First-principles data

Compound	Symmetry	Case	Functional	γ_surf [J m-2]
MoRh	P-6m2	(11-20) slab, 4.1 Å film	PET-OMat-S (machine-learned potential)	2.4
HfTiO4	I-4m2	(100) surface, 5.9 Å film	PET-OMat-S (machine-learned potential)	0.8